At the DFT-PBEsol level, antisite disorder in Pt2Al3 in P-3m1 (long-range order parameter 0.75, where 1 is ordered and 0 random) shows a typical distance from Pt to the nearest Pt of 2.83 Å, a typical distance from Pt to the nearest Al of 2.47 Å and a typical distance from Al to the nearest Al of 2.76 Å.